At the r2SCAN+rVV10 level, MoSnS2Te2 (P-3m1, no. 164) (at the lattice parameters of ZrSnS2Te2) (remark: doubtful) shows a density of electronic states g(E) within roughly 0.2 eV on either side of the Fermi level of 0.500 states/eV per atom. According to HSE06, NaBeSb (P4/nmm, no. 129) has a calculated band gap of 1.02 eV.